Q: What does r2SCAN-D4/SMD//B3LYP-D4 give for the wet-etch step in which aqueous H2F3⁻ breaks the Si-O bond of the SiO2 cluster model Si(OH)2F-OSi(OH)3 (plus 3 explicit H2O, etchant conc. 1 M, proceeding associatively) (remark: this method missed its lab check)?
A: The log10(k_Eyring/s⁻¹) per bond at 25 °C with 1 mol/L etchant is 7.0.

Task: estimate the ωB97M-V/C-PCM//B3LYP-D4 result for the aqueous cleavage of the Si-O bond of Si((CH2)3NH2)(OH)2-OSiH3 (a cluster model of a low-k film or a silane's monolayer) by water (helped by H3PO4) (plus 3 explicit H2O, etchant conc. 1 M, proceeding associatively) (remark: this method missed its lab check; the change with temperature is unreliable).
Answer: log10(k_Eyring/s⁻¹) per bond at 80 °C with 1 mol/L etchant 2.5 and log10(k_Eyring/s⁻¹) per bond at 160 °C with 1 mol/L etchant 4.3

Task: estimate the LC-ωPBE-D3(BJ)/SMD//B3LYP-D4 result for Si–Si bond rupture in aqueous medium with F⁻ as the etching species (silicon represented by the cluster Si(SiH3)(OH)2–SiH3) (cluster-continuum, 1 added explicit waters, etchant at 1 M, addition–elimination via an adduct) (remark: this method missed its lab check; the change with temperature is unreliable; with so few waters the barrier may be far off).
Answer: log10(k_Eyring/s⁻¹) per bond at 80 °C with 1 mol/L etchant 9.1

Task: estimate the r2SCAN-D4/SMD//B3LYP-D4 result for the aqueous cleavage of the Sc-O bond of ScCl2(H2O)-OSc(OH)2(H2O) (a cluster model of Sc2O3) by HCl (3 further explicit waters, etchant at 1 mol/L, its parts already together, a path on which the metal first binds the new group) (remark: this method missed its lab check; the change with temperature is unreliable; the metal has fewer neighbors than in many solids, so may react far more easily than its film; the metal may hold too few waters; ωB97M-V's barriers on metals are below measured ones; forms with a further bridge, which can be much lower, were left out).
Answer: log10 of the per-bond transition state theory rate in s⁻¹ at 80 °C with 1 M preformed etchant complex 5.1

Task: estimate the LC-ωPBE-D3(BJ)/SMD//B3LYP-D4 result for the aqueous cleavage of the Zn-O bond of Zn(OH)(H2O)2-OGa(OH)2(H2O) (a cluster model of an oxide of In, Ga, Zn or Sn, such as IGZO or ITO) by HF with H3O⁺ (3 extra explicit H2O, [preassociated etchant] = 1 M, via initial coordination of the entering group to the metal) (remark: this method missed its lab check; the change with temperature is unreliable; the metal has fewer neighbors than in many solids, so may react far more easily than its film; the metal may hold too few waters; ωB97M-V's barriers on metals are below measured ones; forms with a further bridge, which can be much lower, were left out).
Answer: log10 of the per-bond transition state theory rate in s⁻¹ at 80 °C with 1 M preformed etchant complex 8.0

Task: estimate the r2SCAN-D4/SMD//B3LYP-D4 result for the aqueous-phase HF attack that cleaves the Hf–O bond of the Hf-silicate model cluster HfF3-OSi(OH)3 (extra explicit waters: 3, etchant: 1 M, path: new group binds to the metal first) (remark: this method missed its lab check; the change with temperature is unreliable; the metal has fewer neighbors than in many solids, so may react far more easily than its film; the metal may hold too few waters; ωB97M-V's barriers on metals are below measured ones; forms with a further bridge, which can be much lower, were left out).
Answer: log10(k_Eyring/s⁻¹) per bond at 80 °C with 1 mol/L etchant 7.6

Q: What does PBE0-D3(BJ)/SMD//B3LYP-D4 give for the aqueous cleavage of the Si-O bond of Si(CH3)(OH)2-OSiH3 (a cluster model of a low-k organosilicate) by OH⁻ (6 further explicit waters, etchant at 1 mol/L, associative path) (remark: this method missed its lab check; the change with temperature is unreliable)?
A: The log10(k_Eyring/s⁻¹) per bond at 80 °C with 1 mol/L etchant is 2.7.

Q: What does r2SCAN-D4/SMD//B3LYP-D4 give for H3PO4-mediated hydrolytic Ge–Ge scission of GeH(OH)2-GeH3, a cluster model for germanium, in water (explicit solvation by 3 extra waters, 1 molar etchant, direct channel, not via an adduct) (remark: this method missed its lab check; the change with temperature is unreliable; ωB97M-V's barriers for Ge and SiGe are far above those from measured etch rates)?
A: The log10(k_Eyring/s⁻¹) per bond at 80 °C with 1 mol/L etchant is -9.7 and the log10(k_Eyring/s⁻¹) per bond at 160 °C with 1 mol/L etchant is -7.5.

Q: What does PBE0-D3(BJ)/SMD//B3LYP-D4 give for the oxidation of the Si-Si bond in the silicon cluster model SiH(SiH3)(OH)-SiH3 by aqueous H2O2/HF (extra explicit H2O: 3, etchant: 1 M and preassociated, oxidation: single-step) (remark: this method missed its lab check; the change with temperature is unreliable)?
A: The log10 of the per-bond transition state theory rate in s⁻¹ at 80 °C with 1 M preformed etchant complex is -1.5.

Q: What does r2SCAN-D4/SMD//B3LYP-D4 give for the aqueous oxidation of the Ge-Si bond in Ge(SiH3)2(OH)-SiH3, a cluster model of SiGe, by peracetic acid with HF (extra explicit H2O: 3, etchant: 1 M and preassociated, oxidation: single-step) (remark: this method missed its lab check; the change with temperature is unreliable; ωB97M-V's barriers for Ge and SiGe are far above those from measured etch rates)?
A: The log10 of the per-bond transition state theory rate in s⁻¹ at 80 °C with 1 M preformed etchant complex is 4.3.

Task: estimate the LC-ωPBE-D3(BJ)/SMD//B3LYP-D4 result for the aqueous cleavage of the Si-H bond of Si(GeH3)3-H (a cluster model of SiGe) by water (helped by NH3) (3 further explicit waters, etchant at 1 mol/L, associative path) (remark: this method missed its lab check; the change with temperature is unreliable).
Answer: log10(k_Eyring/s⁻¹) per bond at 80 °C with 1 mol/L etchant -4.4

Q: What does LC-ωPBE-D3(BJ)/SMD//B3LYP-D4 give for water-induced Si–Si bond scission in the SiH2(SiH3)-SiH3 cluster model of silicon in aqueous solution (direct path (no adduct), 1 extra explicit water, pure water) (remark: this method missed its lab check; the change with temperature is unreliable)?
A: The per-bond log10 TST rate (rate in s⁻¹) in water alone at T = 80 °C is -13.8 and the per-bond log10 TST rate (rate in s⁻¹) in water alone at T = 160 °C is -10.0.

Q: What does r2SCAN-D4/SMD//B3LYP-D4 give for the aqueous oxidation of the Si-Ge bond of Si(GeH3)(OH)2-GeH3 (a cluster model of SiGe) by H2O2 (2 further explicit waters, etchant at 1 mol/L, multistep oxidation) (remark: this method missed its lab check; the change with temperature is unreliable; a lower path may exist; ωB97M-V's barriers for Ge and SiGe are far above those from measured etch rates)?
A: The log10(k_Eyring/s⁻¹) per bond at 80 °C with 1 mol/L etchant is -1.4.

Task: estimate the ωB97M-V/C-PCM//B3LYP-D4 result for reaction of In(OH)2(H2O)-OSn(OH)3 with HF2⁻ in water breaking the In-O bond (cluster model of an In, Ga, Zn or Sn oxide such as IGZO or ITO) (extra explicit waters: 3, etchant: 1 M, path: new group binds to the metal first) (remark: this method missed its lab check; the change with temperature is unreliable; the metal has fewer neighbors than in many solids, so may react far more easily than its film; the metal may hold too few waters; ωB97M-V's barriers on metals are below measured ones; forms with a further bridge, which can be much lower, were left out).
Answer: log10(k_Eyring/s⁻¹) per bond at 80 °C with 1 mol/L etchant 4.1

Task: estimate the r2SCAN-D4/SMD//B3LYP-D4 result for ScCl2(H2O)–OSc(OH)2(H2O) + H3O⁺(aq) (Sc–O acid hydrolysis, Sc2O3 cluster model) (explicit solvation by 3 extra waters, 1 molar etchant, hydrolytic mechanism) (remark: this method missed its lab check; the change with temperature is unreliable; the metal has fewer neighbors than in many solids, so may react far more easily than its film; the metal may hold too few waters; ωB97M-V's barriers on metals are below measured ones; forms with a further bridge, which can be much lower, were left out).
Answer: log10(k_Eyring/s⁻¹) per bond at 80 °C with 1 mol/L etchant 5.3 and log10(k_Eyring/s⁻¹) per bond at 160 °C with 1 mol/L etchant 6.5

Q: What does ωB97M-V/C-PCM//B3LYP-D4 give for the scission by aqueous HF2⁻ of the Sn–N bond in a Sn(OH)3-NHSn(OH)3 cluster modeling the oxidized surface of tin nitride (extra explicit waters: 3, etchant: 1 M, path: new group binds to the metal first) (remark: this method missed its lab check; the change with temperature is unreliable; the metal has fewer neighbors than in many solids, so may react far more easily than its film; the metal may hold too few waters; ωB97M-V's barriers on metals are below measured ones; forms with a further bridge, which can be much lower, were left out)?
A: The log10(k_Eyring/s⁻¹) per bond at 80 °C with 1 mol/L etchant is 2.1.

Q: What does PBE0-D3(BJ)/SMD//B3LYP-D4 give for the aqueous cleavage of the Si-Ge bond of Si(GeH3)(OH)F-GeH3 (a cluster model of SiGe) by water (3 further explicit waters, in pure water, associative path) (remark: this method missed its lab check; the change with temperature is unreliable; ωB97M-V's barriers for Ge and SiGe are far above those from measured etch rates)?
A: The per-bond log10 TST rate (rate in s⁻¹) in water alone at T = 80 °C is 1.6 and the per-bond log10 TST rate (rate in s⁻¹) in water alone at T = 160 °C is 2.0.

Task: estimate the LC-ωPBE-D3(BJ)/SMD//B3LYP-D4 result for the oxidation of the Si-Si bond in the silicon cluster model SiH(SiH3)2-SiH3 by aqueous H2O2/HCl (extra explicit H2O: 3, etchant: 1 M and preassociated, oxidation: single-step) (remark: this method missed its lab check; the change with temperature is unreliable).
Answer: log10 of the per-bond transition state theory rate in s⁻¹ at 80 °C with 1 M preformed etchant complex -12.7

Task: estimate the PBE0-D3(BJ)/SMD//B3LYP-D4 result for the breaking of the Si-O bond in a cluster model of SiGe, SiH(GeH3)2-OH, by HF with H3O⁺ participation in the aqueous phase (reactants plus 3 explicit H2O, preformed etchant complex conc. 1 M, associative mechanism) (remark: this method missed its lab check; the change with temperature is unreliable).
Answer: log10 of the per-bond transition state theory rate in s⁻¹ at 80 °C with 1 M preformed etchant complex 4.4

Q: What does PBE0-D3(BJ)/SMD//B3LYP-D4 give for the aqueous cleavage of the Si-N bond of SiF3-NHSiH3 (a cluster model of silicon nitride) by acid hydrolysis with H3O⁺ (2 further explicit waters, etchant at 1 mol/L, associative path) (remark: this method missed its lab check; the change with temperature is unreliable; ωB97M-V's Si-N barriers are far below those from measured etch rates)?
A: The log10(k_Eyring/s⁻¹) per bond at 80 °C with 1 mol/L etchant is 3.7 and the log10(k_Eyring/s⁻¹) per bond at 160 °C with 1 mol/L etchant is 4.0.

Task: estimate the LC-ωPBE-D3(BJ)/SMD//B3LYP-D4 result for H3O⁺-assisted cleavage of the Hf–N bond in HfF3-NH2 (a model cluster for the oxidized hafnium nitride surface) by HF in water (3 extra explicit H2O, [preassociated etchant] = 1 M, via initial coordination of the entering group to the metal) (remark: this method missed its lab check; the change with temperature is unreliable; the metal has fewer neighbors than in many solids, so may react far more easily than its film; the metal may hold too few waters; ωB97M-V's barriers on metals are below measured ones).
Answer: log10 of the per-bond transition state theory rate in s⁻¹ at 80 °C with 1 M preformed etchant complex 5.1

Q: What does ωB97M-V/C-PCM//B3LYP-D4 give for the aqueous cleavage of the Si-Si bond of Si(NH2)3-SiH3 (a cluster model of silicon-rich nitride) by OH⁻ (3 further explicit waters, etchant at 1 mol/L, associative path) (remark: this method missed its lab check; the change with temperature is unreliable)?
A: The log10(k_Eyring/s⁻¹) per bond at 80 °C with 1 mol/L etchant is 2.5.

Task: estimate the r2SCAN-D4/SMD//B3LYP-D4 result for the aqueous cleavage of the Ge-H bond of GeH(GeH3)2-H (a cluster model of germanium) by NH2O⁻ (3 further explicit waters, etchant at 1 mol/L, associative path) (remark: this method missed its lab check; the change with temperature is unreliable; ωB97M-V's barriers for Ge and SiGe are far above those from measured etch rates).
Answer: log10(k_Eyring/s⁻¹) per bond at 80 °C with 1 mol/L etchant -4.5

Q: What does LC-ωPBE-D3(BJ)/SMD//B3LYP-D4 give for the aqueous oxidation of the Si-P bond of Si(OH)3-PH2 (a cluster model of phosphorus-doped silicon) by H2O2 (multistep oxidation in 1 M etchant with 3 extra explicit solvent waters) (remark: this method missed its lab check; the change with temperature is unreliable; a lower path may exist)?
A: The log10(k_Eyring/s⁻¹) per bond at 80 °C with 1 mol/L etchant is -8.3.

Q: What does LC-ωPBE-D3(BJ)/SMD//B3LYP-D4 give for the aqueous cleavage of the Si-O bond of Si(OH)2-O in the ring Si(OH)2O(SiH2O) (a cluster model of strained SiO2) by two HF (reactants plus 3 explicit H2O, preformed etchant complex conc. 1 M, associative mechanism) (remark: this method missed its lab check; the change with temperature is unreliable)?
A: The log10 of the per-bond transition state theory rate in s⁻¹ at 80 °C with 1 M preformed etchant complex is 6.1.

Q: What does ωB97M-V/C-PCM//B3LYP-D4 give for ScF2(H2O)–NHSc(OH)2(H2O) + H3O⁺(aq) (Sc–N acid hydrolysis, ScN cluster model) (explicit solvation by 3 extra waters, 1 molar etchant, hydrolytic mechanism) (remark: this method missed its lab check; the change with temperature is unreliable; the metal has fewer neighbors than in many solids, so may react far more easily than its film; the metal may hold too few waters; ωB97M-V's barriers on metals are below measured ones; forms with a further bridge, which can be much lower, were left out)?
A: The log10(k_Eyring/s⁻¹) per bond at 80 °C with 1 mol/L etchant is 3.3 and the log10(k_Eyring/s⁻¹) per bond at 160 °C with 1 mol/L etchant is 4.8.

Q: What does ωB97M-V/C-PCM//B3LYP-D4 give for Ge-Si bond breaking by HF(aq) in SiGe modeled as a Ge(SiH3)(OH)F-SiH3 cluster (plus 3 explicit H2O, etchant conc. 1 M, proceeding associatively) (remark: this method missed its lab check; the change with temperature is unreliable; ωB97M-V's barriers for Ge and SiGe are far above those from measured etch rates)?
A: The log10(k_Eyring/s⁻¹) per bond at 80 °C with 1 mol/L etchant is -14.3.

Task: estimate the r2SCAN-D4/SMD//B3LYP-D4 result for hydrolytic cleavage of the silicon–nitrogen bond of the SiCN model compound Si(NH2)3-N(CH3)SiH3 by H2O in an aqueous medium (+3 explicit H2O, pure H2O, associative) (remark: this method missed its lab check; the change with temperature is unreliable; ωB97M-V's Si-N barriers are far below those from measured etch rates).
Answer: per-bond log10 TST rate (rate in s⁻¹) in water alone at T = 80 °C 0.9 and per-bond log10 TST rate (rate in s⁻¹) in water alone at T = 160 °C 1.5

Task: estimate the PBE0-D3(BJ)/SMD//B3LYP-D4 result for Si–Si bond rupture in aqueous medium with HF2⁻ as the etching species (silicon represented by the cluster SiH2(SiH3)–SiH3) (cluster-continuum, 1 added explicit waters, etchant at 1 M, addition–elimination via an adduct) (remark: this method missed its lab check; the change with temperature is unreliable; with so few waters the barrier may be far off).
Answer: log10(k_Eyring/s⁻¹) per bond at 80 °C with 1 mol/L etchant -5.4

Task: estimate the r2SCAN-D4/SMD//B3LYP-D4 result for Ge-Ge bond cleavage in Ge(GeH3)(OH)2-GeH3 (a cluster model of germanium) by OH⁻ in aqueous solution (plus 2 explicit H2O, etchant conc. 1 M, proceeding associatively) (remark: this method missed its lab check; the change with temperature is unreliable; ωB97M-V's barriers for Ge and SiGe are far above those from measured etch rates).
Answer: log10(k_Eyring/s⁻¹) per bond at 80 °C with 1 mol/L etchant 5.0

Q: What does DLPNO-CCSD(T)/CBS//B3LYP-D4 plus ωB97M-V/SMD solvation give for the oxidation of the Si-Si bond in the silicon cluster model SiF3-SiH3 by aqueous H2O2/HF (microsolvated by 3 additional waters, 1 M etchant with its components preassociated, oxidation via a stepwise route) (remark: this method missed its lab check; the change with temperature is unreliable)?
A: The log10 of the per-bond transition state theory rate in s⁻¹ at 80 °C with 1 M preformed etchant complex is 1.7.

Task: estimate the PBE0-D3(BJ)/SMD//B3LYP-D4 result for aqueous hydrolysis of the Si–O bond in the Al silicate model cluster SiF3-OAl(OH)2(H2O) with the assistance of H3PO4 (plus 3 explicit H2O, etchant conc. 1 M, proceeding associatively) (remark: this method missed its lab check; the change with temperature is unreliable; the metal has fewer neighbors than in many solids, so may react far more easily than its film; the metal may hold too few waters; forms with a further bridge, which can be much lower, were left out).
Answer: log10(k_Eyring/s⁻¹) per bond at 80 °C with 1 mol/L etchant 3.9 and log10(k_Eyring/s⁻¹) per bond at 160 °C with 1 mol/L etchant 5.2